{"compound": "monoclinic Zr₁₀MnSb₅", "space_group": "C2, No. 5", "system": "neutral Zr monovacancy (V_Zr) (15-fold site), 32-atom supercell", "method": "PBEsol+DMFT", "largest paramagnetic-state d-shell local moment at long times [μ_B]": 2.912, "max. instantaneous d moment [μ_B]": 3.273}
{"compound": "Rb2P2MnS6", "space_group": "P21/c", "system": "(010) surface, 12.2 Å film", "method": "PBEsol+DMFT", "largest paramagnetic-state d-shell local moment at long times [μ_B]": 4.805, "max. instantaneous d moment [μ_B]": 4.825}
{"compound": "CoPd2", "space_group": "I4/mmm", "system": "(001) surface, 5.5 Å film", "method": "PBEsol+DMFT", "largest paramagnetic-state d-shell local moment at long times [μ_B]": 1.887, "max. instantaneous d moment [μ_B]": 2.001}
{"compound": "Ba2NiO4", "space_group": "I4/mmm", "system": "neutral Ni vacancy, 35-atom cell", "method": "PBEsol+DMFT", "largest paramagnetic-state d-shell local moment at long times [μ_B]": 0.009, "max. instantaneous d moment [μ_B]": 1.173}
{"compound": "Hf2ZrTi5N8", "space_group": "R3m", "system": "Cr substituting for Ti (site 4 of 5), 6.67% Cr", "method": "PBEsol+DMFT", "largest paramagnetic-state d-shell local moment at long times [μ_B]": 1.672, "max. instantaneous d moment [μ_B]": 2.310}
{"compound": "monoclinic SrPbCu₄O₆", "space_group": "C2/m, No. 12", "method": "PBEsol+DMFT", "largest paramagnetic-state d-shell local moment at long times [μ_B]": 0.793, "max. instantaneous d moment [μ_B]": 0.921}
{"compound": "orthorhombic Ba₃Mn₂S₆", "space_group": "Fmmm, No. 69", "method": "PBEsol+DMFT", "largest paramagnetic-state d-shell local moment at long times [μ_B]": 3.650, "max. instantaneous d moment [μ_B]": 3.817}
{"compound": "full-Heusler MnCo₂Ge", "system": "As at the Co position (As_Co), As doping level: 12.5%", "method": "PBEsol+DMFT", "largest paramagnetic-state d-shell local moment at long times [μ_B]": 3.396, "max. instantaneous d moment [μ_B]": 3.575}
{"compound": "geikielite (magnesium titanate)", "system": "Cr at the Mg position (Cr_Mg), site fraction 1/14", "method": "PBEsol+DMFT", "largest paramagnetic-state d-shell local moment at long times [μ_B]": 2.931, "max. instantaneous d moment [μ_B]": 3.061}
{"compound": "Pt₅Ni₄", "system": "(001) thin film, around 8 Å thick, {210} surface in the parent cubic setting, substitutional Cu on the outermost Ni sites", "method": "PBEsol+DMFT", "largest paramagnetic-state d-shell local moment at long times [μ_B]": 0.362, "max. instantaneous d moment [μ_B]": 1.043, "quasiparticle mass enhancement 1/Z": 1.328}
{"compound": "Ca2CoNi3As4", "space_group": "P-4m2", "system": "neutral Ni interstitial, 30-atom cell", "method": "PBEsol+DMFT", "largest paramagnetic-state d-shell local moment at long times [μ_B]": 0.552, "max. instantaneous d moment [μ_B]": 1.471}
{"compound": "trigonal PtNi₃Al₆", "space_group": "P3m1, No. 156", "method": "PBEsol+DMFT", "largest paramagnetic-state d-shell local moment at long times [μ_B]": 0.019, "max. instantaneous d moment [μ_B]": 0.948, "quasiparticle mass enhancement 1/Z": 1.082}
{"compound": "cubic NbFeCo₄", "space_group": "F4̄3m, No. 216", "system": "neutral Nb monovacancy (V_Nb), 24-atom supercell", "method": "PBEsol+DMFT", "largest paramagnetic-state d-shell local moment at long times [μ_B]": 2.658, "max. instantaneous d moment [μ_B]": 2.841}
{"compound": "orthorhombic Cu₂MnGeS₄", "space_group": "Fmm2, No. 42", "method": "PBEsol+DMFT", "largest paramagnetic-state d-shell local moment at long times [μ_B]": 4.383, "max. instantaneous d moment [μ_B]": 4.438}
{"compound": "CaCu7O12", "space_group": "Im-3", "system": "neutral Cu vacancy (6-fold site), 40-atom cell", "method": "PBEsol+DMFT", "largest paramagnetic-state d-shell local moment at long times [μ_B]": 0.128, "max. instantaneous d moment [μ_B]": 0.991}
{"compound": "tetragonal Fe₅PtPd₄", "space_group": "P4/mmm, No. 123", "system": "Li at the Pd position (Li_Pd) (site 1 of 2), Li doping level: 25%", "method": "PBEsol+DMFT", "largest paramagnetic-state d-shell local moment at long times [μ_B]": 2.688, "max. instantaneous d moment [μ_B]": 2.857}
{"compound": "tetragonal CaMnNiP₂", "space_group": "I4̄m2, No. 119", "method": "PBEsol+DMFT", "largest paramagnetic-state d-shell local moment at long times [μ_B]": 0.796, "max. instantaneous d moment [μ_B]": 2.046}
{"compound": "BaFeN3", "space_group": "P-1", "method": "PBEsol+DMFT", "largest paramagnetic-state d-shell local moment at long times [μ_B]": 0.555, "max. instantaneous d moment [μ_B]": 1.861}
{"compound": "Sc3Rh2", "system": "(0001) film, about 11 Å thick, with Zr for the outermost Sc", "method": "PBEsol+DMFT", "largest paramagnetic-state d-shell local moment at long times [μ_B]": 0.037, "max. instantaneous d moment [μ_B]": 1.202, "quasiparticle mass enhancement 1/Z": 1.007}
{"compound": "orthorhombic Ba₄CoTaO₈", "space_group": "Cmmm, No. 65", "system": "Cs at the Ba position (Cs_Ba) (site 2 of 2), site fraction 1/12", "method": "PBEsol+DMFT", "largest paramagnetic-state d-shell local moment at long times [μ_B]": 3.661, "max. instantaneous d moment [μ_B]": 3.701}
{"compound": "W2V2S7Se", "space_group": "P1", "method": "PBEsol+DMFT", "largest paramagnetic-state d-shell local moment at long times [μ_B]": 0.545, "max. instantaneous d moment [μ_B]": 1.835}
{"compound": "NiSnTe4", "space_group": "P2/m", "method": "PBEsol+DMFT", "largest paramagnetic-state d-shell local moment at long times [μ_B]": 0.082, "max. instantaneous d moment [μ_B]": 1.014}
{"compound": "orthorhombic Ca₂CoCuN₂", "space_group": "Pmmm, No. 47", "system": "neutral antisite Cu on the Ca sublattice (Cu_Ca), 24-atom supercell", "method": "PBEsol+DMFT", "largest paramagnetic-state d-shell local moment at long times [μ_B]": 1.810, "max. instantaneous d moment [μ_B]": 2.056}
{"compound": "monoclinic La₂Ni₂O₅", "space_group": "C2/c, No. 15", "system": "N at the O position (N_O) (4-fold site), site fraction 1/20", "method": "PBEsol+DMFT", "remark": "doubtful: the cells may be in different spin or electronic states, so their differences needn't come from the stated change", "largest paramagnetic-state d-shell local moment at long times [μ_B]": 1.749, "max. instantaneous d moment [μ_B]": 1.834}
{"compound": "Fe4PtNi", "space_group": "P2/m", "method": "PBEsol+DMFT", "largest paramagnetic-state d-shell local moment at long times [μ_B]": 1.911, "max. instantaneous d moment [μ_B]": 2.451, "quasiparticle mass enhancement 1/Z": 4.102}
{"compound": "(100)-oriented tetragonal TiGeO₄ surface", "space_group": "I4̄m2, No. 119", "system": "5.6-Å-thick slab", "method": "PBEsol+DMFT", "largest paramagnetic-state d-shell local moment at long times [μ_B]": 0.000, "max. instantaneous d moment [μ_B]": 1.168}
{"compound": "cubic MnFe₂Si", "space_group": "Fm3̄m, No. 225", "method": "PBEsol+DMFT", "largest paramagnetic-state d-shell local moment at long times [μ_B]": 2.672, "max. instantaneous d moment [μ_B]": 3.015}
{"compound": "cubic Ta₂CrFe", "space_group": "Pm3̄m, No. 221", "method": "PBEsol+DMFT", "largest paramagnetic-state d-shell local moment at long times [μ_B]": 0.423, "max. instantaneous d moment [μ_B]": 1.845, "quasiparticle mass enhancement 1/Z": 1.381}
{"compound": "AuNiSb", "space_group": "F-43m", "system": "neutral Au vacancy, 24-atom cell", "method": "PBEsol+DMFT", "largest paramagnetic-state d-shell local moment at long times [μ_B]": 0.087, "max. instantaneous d moment [μ_B]": 0.970}
{"compound": "RuAgO4", "space_group": "C2/c", "system": "Mn substituting for Ru, 1 in 4", "method": "PBEsol+DMFT", "largest paramagnetic-state d-shell local moment at long times [μ_B]": 0.242, "max. instantaneous d moment [μ_B]": 1.811}
{"compound": "AlB2-type niobium diboride", "space_group": "P6/mmm, No. 191", "system": "Br at the B position (Br_B), Br doping level: 25%", "method": "PBEsol+DMFT", "largest paramagnetic-state d-shell local moment at long times [μ_B]": 0.130, "max. instantaneous d moment [μ_B]": 1.681}
{"compound": "tetragonal MgSc₂Co", "space_group": "P4/mmm, No. 123", "system": "Hf at the Sc position (Hf_Sc), site fraction 1/16", "method": "PBEsol+DMFT", "largest paramagnetic-state d-shell local moment at long times [μ_B]": 0.470, "max. instantaneous d moment [μ_B]": 1.478}